At the r2SCAN with the coupling to phonons level, LaMgAl₃ in I4mm (spin-orbit: if heavy) shows a Sommerfeld constant from r2SCAN with any spin-orbit coupling correction included of 4.08 mJ/(mol K²).

According to vdW-DF-cx, BaCaSi in Pnma has a volume per atom of 31.8 A^3/atom.